Q: What does r2SCAN+rVV10 give for amorphous Hf91Si9 oxide (remark: a learned potential made the glass)?
A: The harmonic specific heat at 500 K is 0.336 J g⁻¹ K⁻¹ and the harmonic specific heat at 600 K is 0.348 J g⁻¹ K⁻¹.

Task: estimate the r2SCAN+rVV10 result for a-Sn27Zn9.5O63.5 (remark: a learned potential made the glass).
Answer: harmonic specific heat at 500 K 0.462 J g⁻¹ K⁻¹ and harmonic specific heat at 600 K 0.476 J g⁻¹ K⁻¹